Task: estimate the HISS + one-dimensional multiphonon theory with HSE06 coupling result for Ca on Al's site next to a vacancy of N in wurtzite AlN (P63mc) (net spin 0 μB at charge 0 and 1 μB at charge -1) (remark: from an extrapolated curve; such values missed their lab check badly, and real capture can be far faster).
Answer: direct multiphonon capture cross-section at 300 K (electron capture at charge 0) 7.4e-17 cm²